DFT results

- amorphous InGaZnO4 of low density (4.75 g/cm³), Ga atom (bonded to 4 O at 1.82 to 1.86 Å), defect-free, quenched sample 7: r2SCAN with semicore states (remark: such values missed their lab check; a learned potential made the glass; the sign means little, as η is near 1) nuclear quadrupole coupling constant C_Q of ⁷¹Ga -11.1 MHz